Calculated properties

monoclinic Cd2Bi2O7 in C2/m, #12 | DFT-PBEsol | mean atomic volume: 16.6 Å^3/atom
Cs2PdF3Cl in Amm2 | PET-MAD-S 1.6 (machine-learned potential) | mean atomic volume: 25.9 Å^3/atom
rhombohedral lutetium sesquisulfide in R-3m, #166, +1% isotropic strain within the (0001) plane | HSE06+D3 | mean atomic volume: 25.9 Å^3/atom
trigonal B2Al4N3As3 in P3m1, #156 | PET-OMat-S (machine-learned potential) | mean atomic volume: 14.1 Å^3/atom
tetragonal GdSc2ZnN in P4/mmm, #123, at 10 GPa | DFT-PBEsol | mean atomic volume: 16.7 Å^3/atom
orthorhombic Al8SiCN4S2 in Amm2, #38, uniaxially strained by -4.5% along [100] | MACE-MPA-0 (machine-learned potential) | mean atomic volume: 13.7 Å^3/atom
BaAl2ZrO6 in I-42m | DFT-r2SCAN | mean atomic volume: 10.7 Å^3/atom
orthorhombic MgSc5Cu3Ni3 in Imm2, #44 | PET-OMat-S (machine-learned potential) | mean atomic volume: 16.2 Å^3/atom
TiHf2S5Se in Cm | PET-OMat-S+D3(BJ) (machine-learned potential) | mean atomic volume: 20.9 Å^3/atom
triclinic TaNb3P8 in P1, #1 | PET-OMAD-S+D3(BJ) (machine-learned potential) | mean atomic volume: 15.1 Å^3/atom
orthorhombic SnTiO3 in Amm2, #38 | MACE-MPA-0 (machine-learned potential) | mean atomic volume: 13.7 Å^3/atom
rhombohedral Ag6BiSbO8 in R3, #146 | TM | mean atomic volume: 14.2 Å^3/atom
orthorhombic CdHg4SeTe4 in Imm2, #44 | Stillinger-Weber (force field) | mean atomic volume: 32.5 Å^3/atom
rhombohedral PtAgF6 in R-3, #148 | DFT-PBEsol | mean atomic volume: 13.7 Å^3/atom
orthorhombic Zr2CrMnCo2 in Cmcm, #63, +3% isotropic strain within the (100) plane | DFT-r2SCAN (remark: doubtful: it relaxed to a cell whose proportions differ from the given one's by over 8%) | mean atomic volume: 15.8 Å^3/atom
monoclinic TaW3C2N2 in Cm, #8 | DFT-PBEsol | mean atomic volume: 10.3 Å^3/atom